[vdW-DF2] wolframite-type indium niobate, In-site Cd (Cd_In), 1 of 4 replaced (remark: doubtful: it includes the strain energy of another functional's geometry): substitution energy E_sub = 2.04 eV
[PET-OMAD-S (machine-learned potential)] BaAg2Zn2 (I4/mmm), Ga substituting for Zn, 1 in 10: substitution energy E_sub = -0.33 eV